Simulation summary

Formula  Symmetry  Method  Density-of-states mass of the electrons [mₑ]  Density-of-states mass of the holes [mₑ]  Electrons' least distance to the next band, among the states near their edge [eV]  Electron mass in the lightest direction [mₑ]  Electron mass in the heaviest direction [mₑ]  Distance from the electrons' edge to the other spin's [eV]  observed
ZnO  P4/nmm, no. 129  r²SCAN+rVV10  0.22  1.30  3.53  0.20  0.24  0.00  ZnO (P63mc): electron mass = 0.24 m_e (298 K)